Calculated properties

Crystal  Case  Theory  Remark  Result
two-atom system of uncharged Sr and Bi in free space  lowest potential curve found, separated-atom asymptote set to zero  scalar-relativistic Hartree-Fock  not checked against measurements  interaction energy at a separation of 0.8 Å 745.7 eV; interaction energy at a separation of 0.9 Å 466.4 eV; interaction energy at a separation of 1 Å 301.8 eV
the gas-phase dissociation Co(CO)(NO) → Co(NO) + CO  -  r2SCAN-D4//ωB97X-D3(BJ)  not checked against measurements; a ground state's spin is unsure; lacks the spin-orbit correction  energy required to break the bond at T = 0 K 2.41 eV